DFT results

## Br4CaRb2 (C2/m), (001) slab, film thickness 8.1 Å
HLE17 results
EA: 1.94 eV

## AgIn4Ni (P4/mmm), neutral point defect Ni_{Ag}, supercell size: 24 atoms
PBEsol results
N(E) within ~0.4 eV of EF: 0.427 states/eV per atom

## CaAg3Ga3 (P21/m), (010) surface, 8.7 Å film
PBEsol results
work function: 3.90 eV

## open-framework Si (Si24) (Cmcm), Ni substituting for Si (site 1 of 3), 1 in 36
LDA results
theoretical ε(lowest unoccupied) − ε(highest occupied): 0.000 eV